DFT results

PBEsol ΔSCF on r2SCAN+rVV10 geometries predicts that a Si atom (bonded to N and 3 C) of intact adsorbed SiMe3(NMe2) on hydroxylated monoclinic HfO2 (-111) facet with 2.3 terminal OH and 2.3 μ-OH groups per nm² (0.76 nm⁻² coverage) (remark: its lab check passed, but had no case like this) has a Si 2p3/2 BE (vs. E_vac of the adsorbate-free surface, one-point calibration to experiment) of 105.87 eV.